We ran GW (G₀W₀@r²SCAN) on CdGeN2 in Pna21 and found that its calculated band gap is 2.39 eV.

When Sr2Ni2Ir in C2/c is calculated with r²SCAN, the main component Vzz of the EFG tensor at Ir is -8.09 ×10²¹ V/m², the asymmetry parameter of the electric field gradient at Ir is 0.41, the magnitude of the Ir quadrupole coupling constant is 160 MHz and the highest nuclear quadrupole resonance frequency of iridium is 82.0 MHz.

We ran r²SCAN on Ca2In3Sn in Pmm2 and found that its lowest plasmon energy is 11.88 eV.

We ran r²SCAN+U on SrLaMnO4 in I4mm and found that its magnetic moment is 0.57 μB per atom.

We ran r²SCAN on tetragonal MgPt2Zn in P4/mmm, no. 123 and found that its main component Vzz of the EFG tensor at Pt is 21.5 ×10²¹ V/m² and its asymmetry parameter of the electric field gradient at Pt is 0.07.

We ran r²SCAN on cubic CrMnRhSi in F-43m, no. 216 and found that its universal anisotropy index A^U is 1.1.

When SrCaN2 in C2/m (at 300 K) is calculated with r²SCAN, the tunnelling contribution as a percentage of thermal conductivity is 3.

We ran DD-RSH-CAM on a hydrogen interstitial defect in trigonal CaZn2Sb2 in P-3m1, no. 164 (remark: further charges may be stable) and found that its (1+/1-) thermodynamic transition level above the valence band edge is 0.10 eV and its (1+/1-) thermodynamic transition level below the conduction band edge is 0.48 eV.

We ran r²SCAN+U on monoclinic Sr2Co(BO3)2 in C2/m, no. 12 (at 300 K) and found that its frequency below which phonons contribute 50% of κL in 100 nm grains is 80 cm-1 and its frequency below which phonons contribute 90% of κL in 100 nm grains is 245 cm-1.

When K2Cd(N3)4 in C2/m is calculated with r²SCAN shifted to the HSE06 gap, the Abbe number is 26.

We ran r²SCAN on orthorhombic CaIn2Ga4 in Cmcm, no. 63 and found that its formation energy relative to the convex hull is 33 meV/atom.

We ran r²SCAN on Sr4RhPt in C2/c and found that its main component Vzz of the EFG tensor at Pt is 9.79 ×10²¹ V/m² and its asymmetry parameter of the electric field gradient at Pt is 0.20.

When orthorhombic Ti5AuZn4 in Pmmm, no. 47 is calculated with r²SCAN, the largest magnetic moment from the spin density integrated over an atomic sphere is 0.78 Bohr magnetons.

When V4Mn5Ru in P4/mmm is calculated with r²SCAN (remark: may be wrong, to judge by measurements), the Curie temperature (Tc) is 2480 K, the magnetic transition temperature from mean-field theory (MFT) is 3560 K, the Weiss temperature is -5620 K, the spin-wave bandwidth is 874 meV, the spin-wave stiffness coefficient is 4250 meV Å² and the magnetic exchange stiffness (Aex) is 53 pJ/m.

When a vacancy–strontium defect pair (V_O–Sr_La) in rhombohedral LaAlO3 is calculated with PBE0 (remark: a level of Sr_La–v_O may be missing), the E_bind (positive means attraction) for (Sr_La-V_O)[2+] formed from Sr_La[0] + V_O[2+] is 0.18 eV.

We ran r²SCAN with spin–orbit coupling on VRh2Pt8 in C2/m and found that its MAE/V is 3.65 MJ/m³ and its E_MAE is 1.2 meV per magnetic atom.